First-principles data

DFT-r2SCAN run on FeNi₈(100) [I4/mmm], top layer 3 Ni, then FeNi₂ finished: perpendicular relaxation of the outermost nickel atoms away from the slab's central plane = -0.07 Å
DFT-r2SCAN run on TiCrP [P-62m], (10-10) surface, ending in Ti over P finished: perpendicular relaxation of the outermost titanium atoms away from the slab's central plane = -0.14 Å
DFT-r2SCAN run on ScZr5N6 [C2/m], (131) surface, ending in ScZr5N6 over ScZr5N6 finished: perpendicular relaxation of the outermost zirconium atoms away from the slab's central plane = -0.11 Å, perpendicular relaxation of the outermost nitrogen atoms away from the slab's central plane = 0.04 Å, perpendicular relaxation of the outermost scandium atoms away from the slab's central plane = -0.06 Å
r2SCAN+rVV10 run on α-Hg₃S₂Cl₂(100), top layer half a plane of Cl, then half a plane of Hg, half a plane of Cl and Hg finished: perpendicular relaxation of the outermost chlorine atoms away from the slab's central plane = 0.38 Å
DFT-r2SCAN run on magnesium boron nitride(110) [P4/mmm], top layer Mg₃BN₃, then Mg₃BN₃ finished: perpendicular relaxation of the outermost magnesium atoms away from the slab's central plane = -0.03 Å, perpendicular relaxation of the outermost nitrogen atoms away from the slab's central plane = 0.01 Å, perpendicular relaxation of the outermost boron atoms away from the slab's central plane = 0.06 Å
DFT-r2SCAN run on strontium orthoborate(0001) [R3̄c], top layer BO₃, then 3 Sr finished: perpendicular relaxation of the outermost oxygen atoms away from the slab's central plane = -0.16 Å, perpendicular relaxation of the outermost boron atoms away from the slab's central plane = -0.14 Å
DFT-r2SCAN run on La₂Pd₃ZnSn₄(112) [P4̄m2], top layer PdSn, then La₂PdZnSn₂ finished: perpendicular relaxation of the outermost tin atoms away from the slab's central plane = -0.03 Å, perpendicular relaxation of the outermost palladium atoms away from the slab's central plane = -0.57 Å
DFT-r2SCAN run on calcium fluoride(110) [Fm3̄m], top layer half a plane of CaF₂, then CaF₂ finished: perpendicular relaxation of the outermost calcium atoms away from the slab's central plane = -0.22 Å, perpendicular relaxation of the outermost fluorine atoms away from the slab's central plane = -0.04 Å